* LuHfN2Br (R-3m): r2SCAN+rVV10 density 8.71 g/cc, energy relative to the most stable decomposition products -19 meV per atom, cohesive energy 6.52 eV atom⁻¹
* Ba2UTiO6 (I4/mmm): r2SCAN+U density 7.27 g/cc, energy relative to the most stable decomposition products -28 meV per atom
* CsRb4F5 (C2/m): r2SCAN+rVV10 density 4.17 g/cc, energy relative to the most stable decomposition products 4 meV per atom, cohesive energy 3.77 eV atom⁻¹
* NbO (Pm-3m): r²SCAN density 7.23 g/cc, energy relative to the most stable decomposition products -51 meV per atom, cohesive energy 6.85 eV atom⁻¹, density of states at the Fermi level 0.35 per eV per atom; vs experiment: density 7.3 g/cm³ (X-ray), cohesive energy 7.3 eV per atom (heat of atomization of crystalline solid)
* Ba2GeAs2 (P21/c): r2SCAN+rVV10 density 5.29 g/cc, energy relative to the most stable decomposition products -23 meV per atom, cohesive energy 4.04 eV atom⁻¹
* KAgSe (P4/nmm): r²SCAN density 4.80 g/cc, energy relative to the most stable decomposition products 19 meV per atom, cohesive energy 2.89 eV atom⁻¹; vs experiment: density 4.84 g/cm³ (PbFCl type, X-ray density, X-ray diffraction)
* AuCrO2 (R-3m): PBEsol density 10.09 g/cc
* SrCo3O6 (C2221): r2SCAN+U density 5.03 g/cc
* Ba2InSbSe5 (Cmc2_1): r²SCAN density 5.46 g/cc, energy relative to the most stable decomposition products -9 meV per atom, cohesive energy 3.80 eV atom⁻¹; vs experiment: Ba2InSbSe5 (orthorhombic): density 5.65 g/cm³ (153 K, calculated from X-ray cell)
* Ca6MgNiSn (Immm), no spin: r²SCAN density 2.53 g/cc, cohesive energy 2.68 eV atom⁻¹, density of states at the Fermi level 0.852 per eV per atom
* Sb2C6AsF9 (P1): r2SCAN+rVV10 density 3.76 g/cc, energy relative to the most stable decomposition products 25 meV per atom, cohesive energy 5.09 eV atom⁻¹
* CsKFe2S4 (C2): r²SCAN density 3.07 g/cc, energy relative to the most stable decomposition products 12 meV per atom, cohesive energy 3.89 eV atom⁻¹
* Sc3Zr2In3 (P6_3/mcm): r²SCAN density 5.78 g/cc, cohesive energy 4.22 eV atom⁻¹, density of states at the Fermi level 1.147 per eV per atom
* Rb2NiCrCl6 (I4/mmm): r2SCAN+U+rVV10 density 3.45 g/cc, energy relative to the most stable decomposition products 50 meV per atom
* RbHgCl3 (P6_3/mmc): r2SCAN+rVV10 density 4.54 g/cc, cohesive energy 2.52 eV atom⁻¹
* Ce2Ru2In (P4/mbm), spin-unpolarized: r²SCAN density 9.43 g/cc, cohesive energy 5.01 eV atom⁻¹, density of states at the Fermi level 0.82 per eV per atom
* LaIrAsO (P4/nmm): r²SCAN density 9.65 g/cc, energy relative to the most stable decomposition products -72 meV per atom, cohesive energy 6.24 eV atom⁻¹, density of states at the Fermi level 0.28 per eV per atom
* LaBi2O4Cl (C2/c): PBE density 6.88 g/cc, energy relative to the most stable decomposition products 14 meV per atom, cohesive energy 4.87 eV atom⁻¹
* Ba2TaWO6 (Fm-3m): r²SCAN density 8.95 g/cc, cohesive energy 6.60 eV atom⁻¹
* PtSbTe (P2_13): PBE density 10.08 g/cc, energy relative to the most stable decomposition products 34 meV per atom, cohesive energy 3.94 eV atom⁻¹, density of states at the Fermi level 0.46 per eV per atom
* SrAgP (P-6m2): HSEsol density 5.47 g/cc, energy relative to the most stable decomposition products 50 meV per atom
* VO (R3m): r2SCAN+U+rVV10 density 5.55 g/cc, energy relative to the most stable decomposition products 48 meV per atom; vs experiment: VO (Fm-3m): density 5.76 g/cm³ (288 to 298 K)
* WAsOF7 (P1): r2SCAN+D4 density 4.59 g/cc
* LuNiP (Pnma): r²SCAN density 9.75 g/cc, energy relative to the most stable decomposition products 84 meV per atom, cohesive energy 5.33 eV atom⁻¹, density of states at the Fermi level 0.084 per eV per atom